MoF₆ on the bare palladium (111) surface, molecular adsorbate, areal density 0.95 nm⁻² by r2SCAN+rVV10 => shortest bond length between an F atom of the adsorbate and an Pd atom of the surface 2.37 Å, largest-magnitude change in Mo-F bond length on adsorption (signed) 0.062 Å